Calculated properties

Q: What does DFT (PBEsol) give for HfTiCN [P3m1, trigonal]?
A: The C13 is 117.8 GPa, the C33 is 554.0 GPa, the C44 is 116.4 GPa, the directionally averaged bare plasma frequency is 4.388 eV, the Drude plasma frequency for light polarized in the basal plane is 3.653 eV and the ωp ∥ c is 5.576 eV.